Simulation summary

* isolated neutral Lu–Re atom pair, lowest state found, E(AB) − E(A) − E(B): scalar-relativistic CCSD(T) (remark: not checked against measurements; lacks spin-orbit coupling, which matters here) interaction energy (1.8 Å apart) 3.432 eV
* isolated neutral Hf–Hg atom pair, lowest state found, E(AB) − E(A) − E(B): scalar-relativistic ωB97M-V (remark: not checked against measurements; lacks spin-orbit coupling, which matters here) interaction energy (1.8 Å apart) 11.78 eV, interaction energy (2 Å apart) 5.266 eV, interaction energy (2.2 Å apart) 2.169 eV, interaction energy (2.4 Å apart) 0.734 eV, interaction energy (2.6 Å apart) 0.111 eV, interaction energy (2.8 Å apart) -0.126 eV
* isolated neutral Hf–Tl atom pair, lowest state found, E(AB) − E(A) − E(B): scalar-relativistic CCSD(T) (remark: not checked against measurements; lacks spin-orbit coupling, which matters here) interaction energy (1.2 Å apart) 135.5 eV, interaction energy (1.3 Å apart) 89.83 eV, interaction energy (1.4 Å apart) 60.32 eV, interaction energy (1.5 Å apart) 40.84 eV, interaction energy (1.8 Å apart) 12.18 eV, interaction energy (2 Å apart) 4.824 eV